Simulation summary

orthorhombic Ni3CoSi8 [Pmmm] by GGA-PBE → electronic DOS in a window of about ±0.4 eV centered on the Fermi energy 0.210 states/eV per atom
orthorhombic TiGeSi [F222], +3% uniaxial strain along [001], other dimensions held by PET-OMat-S (machine-learned potential) → strain energy 12.56 meV/atom, σ (uniaxial, tension positive) 8.335 GPa
orthorhombic ordered LiCaP0.5As0.5 [Pmm2] by PET-MAD-S 1.6 (machine-learned potential) (remark: without LO-TO splitting) → maximum zone-center phonon frequency (no LO-TO splitting) 457 1/cm
monoclinic ordered Sn0.125Ge0.125Si0.75O2 [C2], -2% biaxial strain in the (010) plane by GGA-PBE → calculated E_gap 3.98 eV
cubic copper(II) chloride [Fm-3m] by PBE+D3(BJ) → electronic DOS in a window of about ±0.2 eV centered on the Fermi energy 1.578 states/eV per atom, avg. Fermi velocity v_F 1.684 10⁵ m/s, E − E(P4/mmm) 195.2 meV/atom
cubic barium aluminum tantalate [Fm-3m], started as C2/m by MACE-MPA-0 (machine-learned potential) → VRH Poisson's ratio 0.256, longitudinal wave velocity of the polycrystalline aggregate 6.214 km s⁻¹, polycrystalline transverse sound velocity 3.560 km s⁻¹, Debye temperature from elastic constants 500.3 K
hexagonal Ti5Ge3 [P63/mcm], -3% biaxial strain in the (11-20) plane by GGA-PBEsol → unit cell dimension a 7.374 Å, cell length c 4.993 Å, D_calc 6.303 g/cm^3, average nearest-neighbour interatomic distance 2.527 Å, minimum distance from Ge to its nearest neighbors 2.514 Å, longest Ge–X distance (X = first-shell neighbor) 3.043 Å; vs experimental value: unstrained Ti5Ge3 (Mn5Si3 type (D8_8), P63/mcm): a = 7.552, c = 5.234 Å (X-ray diffraction)
HfSiO4 [P-421m], at 2.5 GPa by DFT-LDA → calculated lowest direct band-gap energy E_dir 3.047 eV
wurtzite magnesium oxide by RPBE → heat of formation -2.59 eV/atom; vs experimental value: MgO (Fm-3m): formation enthalpy = -601.7 kJ/mol, or -3.1181 eV/atom (298.15 K, coarse-grained)
2H-molybdenum ditelluride [P63/mmc], +1.5% uniaxial strain along [11-20], other dimensions held by r2SCAN+rVV10 → average nearest-neighbour interatomic distance 2.723 Å, minimum distance from Te to its nearest neighbors 2.723 Å, longest Te–X distance (X = first-shell neighbor) 2.733 Å
rhombohedral Ga6InSb7 [R3m], -1% uniaxial strain along [11-20] by PET-OMAD-S (machine-learned potential) → mean atomic volume 29.2 Å³/atom
tetragonal zinc tin nitride [P-4m2] by PBE+D3 (remark: doubtful: so small a gap may close between the k-points) → calculated E_gap 0.03 eV
orthorhombic ordered Si2.5Ge0.5C2 [Imm2], -2.25% biaxial strain in the (001) plane by GGA-PBEsol → mean atomic volume 11.5 Å³/atom
rhombohedral SnBaTe2 [R-3m], on the lattice of BaHgTe2 by GGA-PBEsol → calculated lowest direct band-gap energy E_dir 1.053 eV
monoclinic ordered Hf0.5Ti0.5VO4 [P2], at 3 GPa by r2SCAN meta-GGA → electronic DOS in a window of about ±0.4 eV centered on the Fermi energy 0.262 states/eV per atom, spin polarisation near the Fermi level 99.92 %, max. atomic spin moment m_s 1.085 Bohr magnetons
orthorhombic Ag5PS4Cl2 [Amm2], -1.6% biaxial strain in the (010) plane by GGA-PBE → strain energy 2.277 meV/atom, average in-plane normal stress (+ tensile, − compressive) -0.978 GPa